formula & space group & method & remark & result \\
\hline
Cu$_2$VO$_3$ & P$\bar{3}$ & r²SCAN+U & the magnetic order is undecided & largest local moment 0.84 μB; saturation magnetisation μ_0M_s 0.04 T; magnitude of the spin polarization at the Fermi level 21 %; magnetic energy difference ΔE = E$_{other}$ − E$_{FM}$ (lowest-energy other order) 4 meV per magnetic atom \\
SrAuSnF7 & Ima2 & r²SCAN+rVV10 & - & atomic volume 14.8 Å3/atom \\